Simulation summary

| Compound | Symmetry | Case | Method | Remark | Result |
|---|---|---|---|---|---|
| anatase-type TiO2 containing 1 oxygen vacancy and 2 Ti-site Gd for every 8 formula units | - | lowest-energy config. found, stress = 0, SG P1, ideal anatase axes, a ≤ b, single domain, const. strain, T = 0 K | r2SCAN+rVV10 with PBEsol's Born charges and ε∞ | this method missed its lab check; the anatase cell is probably only metastable; the anatase cell is partly reconstructed | permittivity between fields of ±1 MV/cm (along c) 25.5; polarization induced by 1 MV/cm (along c, in the stiffer sense) 2.17 μC/cm²; energy density stored at 1 MV/cm (along c, in the stiffer sense) 1.08 J/cm³; polarization induced by 1 MV/cm (along c, in the softer sense) 2.18 μC/cm²; energy density stored at 1 MV/cm (along c, in the softer sense) 1.10 J/cm³ |
| the aqueous reaction HF + [SiH2(OH)(BH3)]⁻ → SiH2F(OH) + [BH4]⁻ | - | undissociated molecules at 1 mol/L in pure water, no explicit solvent | LC-ωPBE-D3(BJ)/SMD//B3LYP-D4 | ωB97M-V favors borates' fluorination far too much, to judge by measurements; the continuum hydrates HF too weakly; continuum solvation is poor at so high a charge | Gibbs energy of reaction at 25 °C -126.3 kJ/mol |
| (101)-oriented α-cristobalite SiO2 with a starting surface fluorine density of 4.9 atoms/nm² and HF then adsorbed to 2.5 molecules/nm² | - | removal of one surface atom as SiF4(g), surface unit cell of 1.63 nm² | r2SCAN+rVV10 | not checked against measurements; a rebuilt layer, which a real surface needn't reach; an upper bound | removal energy (at the easiest site found, with any ligands taken from the surface) 5.87 eV |
| AlMo3 | Pm-3n | V_Mo–H complex, H with 3 Mo and 1 Al neighbors, including Mo vacancy formation, chemical potentials from gaseous H2 for H and the pure element for Mo | r2SCAN+rVV10 on rescaled r2SCAN geometries | not checked against measurements | solution energy (without zero-point energy) 3.05 eV; solution energy (with zero-point energy from r2SCAN) 3.11 eV |
| gas-phase reaction RuCp(dmpd) → RuCp + dmpd | - | dmpd: 2,4-dimethylpentadienyl | PBE0-D3(BJ) | not checked against measurements | bond dissociation enthalpy at 298 K 496.5 kJ/mol; reaction entropy at 298 K and 1 bar 221 J/(mol K) |
| monoclinic HfO2(-111) hydroxylated to 2.3 bridged and 2.3 terminal OH groups/nm² | - | C atom (in C6H18HfN3; bonded to 3 H and N; one of 6 alike) of the adsorbed product of the step O-H* + HfCp(NMe2)3 → O-Hf(NMe2)3* + CpH, surface coverage 0.76 nm⁻² | r2SCAN ΔSCF on r2SCAN+rVV10 geometries | its lab check passed, but had no case like this; the product may have lower forms | core-level C 1s binding energy (from the vacuum level of the adsorbate-free surface, calibrated to one measured line) 290.73 eV |
| gas-phase reaction Co(acac)3 + NH3 → Co(NH2)(acac)2 + Hacac | - | acac: acetylacetonato | r2SCAN-D4//PBE0-D3(BJ) | not checked against measurements; a ground state's spin is unsure | reaction enthalpy at 298 K 144.8 kJ/mol |
| hydroxylated wurtzite ZnO(0001) surface with a bridging OH density of 5.6 nm⁻² | - | reaction O-H* + WF6 → O-WF5* + HF (first ligand exchange), surface cell area 1.08 nm² | rev-vdW-DF2//r2SCAN+rVV10 | r2SCAN+rVV10 missed its lab check on barriers; a higher saddle may lie on the way; a more strongly bound state lies off this path; other bonds change too; the polar slab has an unscreened field | activation barrier (from the adsorbed state) 1.57 eV |
| MoCl4* + SiH3* → MoCl3* + SiH3Cl* step on the (110) surface of Mo3Si with Si termination | - | - | harmonic transition-state theory on r2SCAN+rVV10//rev-vdW-DF2 | the same calculation in rev-vdW-DF2 missed its lab check on barriers | log10 of the forward rate constant in s⁻¹ (200 °C, per site at unit coverages) 4.4; log10 of the forward rate constant in s⁻¹ (300 °C, per site at unit coverages) 5.9; log10 of the forward rate constant in s⁻¹ (400 °C, per site at unit coverages) 6.9; log10 of the backward rate constant in s⁻¹ (300 °C, per site at unit coverages) 0.9 |
| fcc Cu Σ5 (210)[001] symmetric tilt grain boundary with Co segregant | - | dopant on Cu site, 7.0 dopant atoms/nm² | PBEsol + Landauer transport | the same calculation in r2SCAN missed its lab check on pure metals' clean boundaries; the solute hardly binds there; the solute's site lies off the boundary plane; the functionals differ widely on the added resistance; what a magnetic solute adds depends strongly on the functional | specific resistance added to the clean boundary's 0.484 fΩ m²; specific resistance 0.624 fΩ m²; mean electron reflection probability 42.0 %; Landauer conductance per area 0.6729 ×10¹⁵ S/m² |
| amorphous multicomponent oxide with In, Ga and Zn cations in a mole ratio of 2:2:1 | - | 28 Ga atoms, no defects, quench #6 | HSE06 on r2SCAN geometries | such values missed their lab check; a learned potential made the glass | mean size of the quadrupole coupling C_Q of ⁷¹Ga (over all) 16.9 MHz; mean size of the quadrupole coupling C_Q of ⁷¹Ga (over the 19 bonded to 4 O) 17.2 MHz; mean size of the quadrupole coupling C_Q of ⁷¹Ga (over the 9 bonded to 5 O) 16.3 MHz |
| gaseous W(CO)5(CNMe) | - | name: pentacarbonyl(methyl isocyanide)tungsten | binary-encounter-Bethe (BEB) theory on Hartree-Fock orbitals with an ωB97M-V threshold | not checked against measurements; its ionization threshold is unsure; Hartree-Fock's electronic state may differ from DFT's | electron-impact ionization rate coefficient (Maxwellian electrons, kT = 2 eV) 1.6e-15 m³/s; electron-impact ionization rate coefficient (Maxwellian electrons, kT = 3 eV) 8e-15 m³/s; electron-impact ionization rate coefficient (Maxwellian electrons, kT = 5 eV) 3.7e-14 m³/s; electron-impact ionization rate coefficient (Maxwellian electrons, kT = 10 eV) 1.7e-13 m³/s |
| TaBr2 adsorbed on the N termination of epsilon-TaN(10-11) | - | - | optB88-vdW//rev-vdW-DF2 | the same calculation in rev-vdW-DF2 missed its lab check | formation energy (against Ta(s), HBr(g) and H2(g)) -3.83 eV |
| gaseous IrMe2⁻ | - | singlet, anion of: dimethyliridium | ωB97M-V//ωB97X-D3(BJ) | a ground state's spin is unsure | electronic energy of the triplet relative to the singlet 0.06 eV |
| the gas-phase dissociation GaMe2(NMe2)⁻ → GaMe(NMe2)⁻ + CH3 | - | - | ωB97M-V//ωB97X-D3(BJ) | not checked against measurements; the ion is at best metastable | dissociation energy at 0 K 1.78 eV |
| bare Ir(111) | - | F atom (bonded to C; one of 2 alike) of intact adsorbed CF2, coverage 0.98 per nm² | RPBE ΔSCF on r2SCAN+rVV10 geometries | not checked against measurements | core-level F 1s binding-energy shift (relative to F bonded to C in gaseous CF2, after adding the adsorbate-free surface's work function) -4.65 eV |
| pristine Mo(110) | - | surface Mo atom (bonded to 10 Mo, and to C and O of the adsorbate; 0.1 Å above the adsorbate-free surface's top heavy atom) beside reacted CO2 (split into O (on Mo) and CO (on Mo)), surface coverage 0.89 nm⁻² | r2SCAN ΔSCF on r2SCAN+rVV10 geometries | other products may be lower | core-level Mo 3d5/2 binding energy (from the Fermi level, calibrated to one measured line) 227.78 eV; core-level Mo 3d5/2 binding-energy shift (relative to the substrate's own line) -0.12 eV; initial-state part of the Mo 3d5/2 shift (relative to the substrate's own line) 0.04 eV; final-state (screening) part of the Mo 3d5/2 shift (relative to the substrate's own line) -0.16 eV |
| gas-phase dissociative ionization e⁻ + Hmmp → CH3OCH2C(CH3)2⁺ + OH + 2 e⁻ | - | parent molecule: 1-methoxy-2-methyl-2-propanol | ωB97M-V//ωB97X-D3(BJ) | - | thermochemical threshold energy at 0 K 10.64 eV |
| amorphous InGaZnO4 (cooled at 3 K/ps) | - | O atom (bonded to 2 In and 1 Ga at 1.82 to 2.21 Å), defect-free, quenched sample 2 | LAK on r2SCAN geometries | such values missed their lab check; a learned potential made the glass | quadrupole coupling C_Q of ¹⁷O 4.35 MHz |
| silicon-I | - | oxygen–hydrogen complex (O_i–H_i), lowest-energy configuration for each charge state | HSE06 | - | lowest principal value of the elastic dipole (positive if it expands the crystal) (charge +1, Fermi level at the valence band top) 6.0 eV; middle principal value of the elastic dipole (positive if it expands the crystal) (charge +1, Fermi level at the valence band top) 8.1 eV; highest principal value of the elastic dipole (positive if it expands the crystal) (charge +1, Fermi level at the valence band top) 17.0 eV |
| TiN(111)/o-Hf0.5Zr0.5O2/TiN(111) heterostructure with extra O at an areal density of 5.6 nm⁻² | - | Zr atom (bonded to 6 O at 2.05 to 2.31 Å; 2.2 Å from the defect's centre; 2.8 Å into the orthorhombic Hf0.5Zr0.5O2 from the electrode's outer plane that the polarization points away from) at an O vacancy (1.3 Å outside the electrode's outer plane that the polarization points away from) in a stack | r2SCAN | one small model of the interface; the oxide has a head-to-head domain wall | Bader charge of Zr (ground state) 2.23 e |
| a free-standing (100) film of 7 cation layers cut from antipolar orthorhombic (Pbca) Hf0.5Zr0.5O2 | - | indexed on a 10.0 × 5.2 × 5.1 Å cell, Hf and Zr in alternate planes, bare | LDA on r2SCAN+rVV10 geometries | not checked against measurements | surface energy (mean of both faces) 2.2 J/m²; energy relative to the bulk monoclinic (P21/c) phase 552.1 meV per cation; energy of the crystal that it was cut from relative to the bulk monoclinic (P21/c) phase 26.8 meV per cation; magnitude of the difference between its faces' vacuum levels 0.15 eV |
| Al(N(CH3)3) adsorbed on Al-terminated Al3Ta(110) | - | - | rev-vdW-DF2 | - | shortest bond from adsorbate Al to surface Al 2.70 Å; Al-N bond length within the adsorbate 2.25 Å; C-N bond length within the adsorbate 1.48 Å |
| the gas-phase reaction TiCl3(NHEt) → TiCl3 + NHEt | - | - | r2SCAN-D4//PBE0-D3(BJ) | not checked against measurements | bond dissociation enthalpy at 298 K 326.4 kJ/mol |